When the (010) surface of Cu2GeO3 [Cc] (15.9 Å film) is calculated with DFT-PBEsol, the surface energy per unit area is 0.60 J/m2.
When Heusler TiCu₂Al(110) (slab thickness = 4.2 Å) is calculated with DFT-PBEsol, the surface energy per unit area is 1.96 J/m2.
We ran DFT-PBEsol on the (11-20) surface of Ge3Si2C [P3m1] (9.3 Å film) and found that its surface energy per unit area is 0.90 J/m2.
We ran r²SCAN+SOC on the (101̄0) facet of Ca-Pd compound Ca₂Pd [#189] (slab thickness = 20.5 Å) (remark: doubtful: it includes the strain energy of another functional's geometry) and found that its surface energy per unit area is 0.51 J/m2.
When the (110) facet of Mg-Nb-Ir compound MgNb₂Ir₃ [#123] (slab thickness = 4.1 Å) is calculated with DFT (r2SCAN), the surface energy per unit area is 2.14 J/m2.
When the (0001) facet of Hf-Zr-In compound Hf₃ZrIn₃ [#176] (slab thickness = 7.5 Å) is calculated with MACE-MPA-0 (machine-learned potential), the surface energy per unit area is 1.10 J/m2.
We ran HISS on the (11-20) surface of Co5Cu [P-6m2] (3.7 Å film) (remark: doubtful: it includes the strain energy of another functional's geometry) and found that its surface energy per unit area is 1.27 J/m2.
We ran hybrid DFT (HSE06) on the (001) surface of Zr2Ni7 [C2/m] (11.9 Å film) (remark: doubtful: it includes the strain energy of another functional's geometry) and found that its surface energy per unit area is 2.27 J/m2.